First-principles data

| crystal | space group | case | method | remark | result |
|---|---|---|---|---|---|
| delta-titanium nitride | - | W-on-Ti substitution, 1 in every 16 substituted | DFT (LDA) | - | density of states within about 0.4 eV of the Fermi level 0.391 states/eV per atom |
| Y₂BNBr₂ | #8 | two-dimensional (2D) nanosheet, 1 monolayer | PBE+D3(BJ) | doubtful | work function 4.68 eV |
| ordered GeSb₂Se₀.₅Te₃.₅ | #8 | - | rev-vdW-DF2 | - | lattice constant a 27.36 Å; lattice constant b 4.251 Å; lattice constant c 7.370 Å; density 6.243 g/cm³; mean distance to the nearest neighbour 2.948 Å; β of the conventional cell 95.16 ° |
| ordered NiGe₀.₅Si₀.₅ | #31 | (100)-oriented surface, d_slab = 10.1 Å | DFT-PBEsol | - | density of states within about 0.2 eV of the Fermi level 0.379 states/eV per atom |
| Rb₄HCl₃ | #123 | (110)-oriented surface, d_slab = 12.9 Å | PBE+D3(BJ) | doubtful: it includes the strain energy of another functional's geometry | surface energy 0.18 J/m2 |
| ordered NbAs₀.₅P₀.₅ | #25 | - | DFT-PBEsol | - | bulk modulus 191 GPa |
| ordered BiSbS₁.₅Te₁.₅ | #8 | - | HSE06@PBE | - | computed band gap 0.77 eV |
| Ru₃Sb | #221 | neutral Ru vacancy defect, calculated in a cell of 32 atoms | DFT-PBEsol | - | density of states within about 0.4 eV of the Fermi level 1.537 states/eV per atom |